First-principles data

orthorhombic Cu2GeTe3 (010)/rhombohedral Ga7Te10 (01-12)
functional: r2SCAN+rVV10
remark: this method failed a lab check: work of separation
interfacial work of separation: 0.538 J/m^2

hexagonal Mg (0001)/tetragonal AlInP2 (112) [zincblende (110)]
functional: r2SCAN+rVV10
remark: this method failed a lab check: work of separation
interfacial work of separation: 1.04 J/m^2